Computed values

According to HSE06, a substitutional antimony impurity at the zirconium site (Sb_Zr) in Tl₂ZrS₃ [P2₁/m, #11] (substitution level 1/4) (remark: doubtful: it includes the strain energy of another functional's geometry) has a substitution energy of 5.18 eV.

At the HSE06 level, PdSiS₃ [C2/m, #12] shows a calculated widest gap near the Fermi level of 2.322 eV and a calculated gap between filled and empty levels of 2.322 eV.